PBE predicts that MoO2 [R3m] has a crystal density of 5.16 g/cm^3, an E$_{hull}$ (compound itself excluded from the hull) of 25 meV atom⁻¹ and a cohesive energy E$_c$ of 6.08 eV atom⁻¹. In the lab, MoO2 (P21/c) shows a cohesive energy of 6 eV per atom (heat of atomization of crystalline solid). In the lab, MoO2 (monoclinic, P21/c) shows a density of 6.44 g/cm³. HSEsol predicts that tetragonal KCdAs [P4/nmm] has a volume of 26.8 Å³ per atom.